First-principles data

formula	space group	case	functional	E_surf [J m⁻²]
Cs3AlO3(11-1) surface	#12	-	r2SCAN	0.21
RuRhIrZnGa2Ge2	Pnn2	(001) surface	r2SCAN	1.77
PtCu3Be4(101) surface	#139	-	r2SCAN	1.92
Mn2NiBe(111) surface	#129	-	r2SCAN	2.14
Rh8Zn3Si5(0001) surface	#146	-	r2SCAN	1.80
MnAg3(110) surface	#65	-	r2SCAN	1.01
HfTi3O8(010) surface	#8	-	r2SCAN+rVV10	0.96
Co7Ni8Ga(113) surface	#123	-	r2SCAN	2.25